Computed values

formula; space group; case; functional; result
trigonal BaSrSF2; P3m1; -; DFT-r2SCAN; volume 22.8 Å³/atom
LiIn2AsTe2; I-4m2; -; r²SCAN+rVV10; "shear modulus 15 GPa; Young's modulus 40 GPa"
tetragonal Ti3Re2AuHg; P4/mmm; -; DFT-r2SCAN; energy of formation -0.37 eV/atom
tetragonal NaCo8Al6Sb2; P4/mmm; -; DFT-r2SCAN; net moment 0.00 μB/atom
orthorhombic ZnSiSe; Pmn21; -; DFT-r2SCAN; net moment 0.00 μB/atom
rhombohedral Ac2MgGeO6; R32; -; DFT-HSE06; net moment 0.00 μB/atom
Sc8N7; Fm-3m; -; DFT-r2SCAN; bulk modulus 190 GPa
cubic Rh2As; Fm-3m; -; r²SCAN+rVV10; bulk modulus 219 GPa
trigonal CaAl2C2; P-3m1; -; DFT-HSE06; theoretical band gap 1.60 eV
monoclinic Ba2BiSbO6; C2/m; (112)-oriented surface; DFT-r2SCAN; surface energy 0.70 J/m2
orthorhombic dimolybdenum phosphide; Pnma; (011)-oriented surface; DFT-r2SCAN; work function 3.93 eV
tetragonal MgCdZn2Te4; I-4; antimony-on-tellurium substitution (Sb_Te); r²SCAN+rVV10, against HSE06's band edges; "defect's acceptor level, above the valence-band top 0.69 eV; defect's deepest level, from the nearer band edge 0.69 eV; peak energy of the acceptor's emission 1.40 eV; defect's classical barrier to capture 2.15 eV"